First-principles data

LDA on r2SCAN+rVV10 geometries run on unsupported (112) nanosheet comprising 8 cationic layers of t-ZrO₂ (P42/nmc), 4 adsorbed H₂O per face per 37 Å² surface unit cell, indices based on a 3.6 × 3.6 × 5.2 Å unit cell (remark: not checked against measurements; it may have no barrier to the lower form; only metastable) finished: ΔE vs. bulk m-phase (P21/c) and free H₂O at 0 K = -258.7 meV per cation
r2SCAN+rVV10 run on free-standing (010) slab of antipolar orthorhombic (Pbca) Hf₀.₅Zr₀.₅O₂ with 6 cation layers, cations ordered in alternating Hf and Zr planes, 5 H₂O added to each face of the 51 Å² surface cell, Miller indices for a 10.0 × 5.2 × 5.1 Å cell (remark: not checked against measurements) finished: ΔE vs. bulk m-phase (P21/c) and free H₂O at 0 K = -51.3 meV per cation, parent-crystal ΔE vs. bulk monoclinic (P21/c) = 21.6 meV per cation
r2SCAN on r2SCAN+rVV10 geometries run on slab model of the monoclinic HfO₂ (111) surface (P21/c, free-standing, 2 cation layers), H₂O coverage of 4 per 49 Å² on each side (remark: not checked against measurements) finished: ΔE vs. bulk m-phase (P21/c) and free H₂O at 0 K = -145.6 meV per cation